Computed values

K2UO4 (No. 139), (001) face, d_slab = 6.6 Å
functional: r2SCAN
ionization potential: 4.10 eV

RbKS (No. 62), (001) face, d_slab = 9.4 Å
functional: r2SCAN
ionization potential: 2.96 eV

CsYbI3 (Pnma), (001) surface, 4.2 Å film
functional: r2SCAN
ionization potential: 3.32 eV

ordered BiSbS1.5Se1.5 (No. 26), two-dimensional crystal, 1 ML
functional: rev-vdW-DF2
remark: doubtful
ionization potential: 5.74 eV

Bi5SbS3Te6, two-dimensional crystal
functional: r2SCAN
remark: doubtful
ionization potential: 5.37 eV

ordered HfSe0.5Te1.5 (No. 6), two-dimensional crystal, 1 ML
functional: HSE06+D3(BJ)
ionization potential: 4.99 eV

CoCl3, neutral chlorine-on-cobalt antisite defect in a sheet, cell size N_atoms = 32
functional: r2SCAN
ionization potential: 7.15 eV

SrBiSe2F (No. 129), two-dimensional crystal, layer count 2
functional: r2SCAN+D3(BJ)
ionization potential: 5.33 eV

NdZnAsO (No. 129), (101) face, d_slab = 3.6 Å
functional: PBEsol
ionization potential: 3.93 eV

Ga3AlBAs5 (No. 8), (010) face, d_slab = 5.8 Å
functional: sX-LDA
ionization potential: 5.61 eV

BiSbSe2Te (No. 11), two-dimensional crystal, 1 ML
functional: HISS+SOC
ionization potential: 6.15 eV

KNa2VSe4, slab cut parallel to the (100) plane, about 11 Å thick, orientation given in the ordered crystal's axes, with sulfur in place of the outermost selenium
functional: MS1
ionization potential: 5.75 eV